r2SCAN+rVV10 run on Li3AgBi4Se8 (space group R-3m) finished: net magnetization = 0.00 μB per atom
r2SCAN meta-GGA run on Nb15CrC16 (space group Im-3m) finished: net magnetization = 0.00 μB per atom
r2SCAN meta-GGA run on K4CuCl5 (space group Cmcm) finished: net magnetization = 0.00 μB per atom
r2SCAN+rVV10 run on GeSiS3 (space group P21/c) finished: net magnetization = 0.00 μB per atom
r2SCAN meta-GGA run on Mn4Co4Rh4SnSb3 (space group P4mm) finished: net magnetization = 1.44 μB per atom
r2SCAN meta-GGA run on KBa3CuTe4 (space group R3m) finished: net magnetization = 0.00 μB per atom
r2SCAN meta-GGA run on Mg6Ti2N (space group P-3m1) finished: net magnetization = 0.00 μB per atom
r2SCAN+rVV10 run on CuAlCOCl4 (space group P-1) finished: net magnetization = 0.00 μB per atom
r2SCAN meta-GGA run on Ni3Pt3GeSi2 (space group P-62m) finished: net magnetization = 0.00 μB per atom
r2SCAN meta-GGA run on Al2Si6C7O (space group Pmc21) finished: net magnetization = 0.00 μB per atom
r2SCAN meta-GGA run on Ba4Al6O12(O2) (space group Cmc21) finished: net magnetization = 0.00 μB per atom
r2SCAN meta-GGA run on Mg5Tl2In12Si5As4P20 (space group I-42m) finished: net magnetization = 0.00 μB per atom